Simulation summary

Formula	Space group	Case	Method	Remark	Electron affinity χ [eV]	experimental value
Sr2SeBr2	-	S_Br center in a sheet, on 1 of 14 sublattice sites	r²SCAN+D3(BJ)	doubtful	6.11	-
Cd2SeTe(010) surface	Cm	4.5-Å-thick slab	HISS	-	3.21	-
CoAs2O6(11-20) surface	P-31m	7.2-Å-thick slab	DFT-PBEsol	not the ground state	5.92	-
Mg3SSe2(100) surface	Immm	3.8-Å-thick slab	EV93	-	2.90	-
LiAlP2S6	-	Se_P center in a sheet, on 1 of 8 sublattice sites	sX-LDA	doubtful	4.87	-
IrAsTe	P21/c	(100) surface, 12.4 Å film	DFT-r2SCAN	-	4.32	-
Ga3Al2PAs4	Cm	(010) surface, 6.0 Å film	DFT-HSE06	-	4.75	-
AgCl (silver(I) chloride)	R3m	(11-20) surface plane, 6.3-Å-thick slab	DFT-PBEsol	-	4.46	AgCl (Fm-3m): electron affinity 3 eV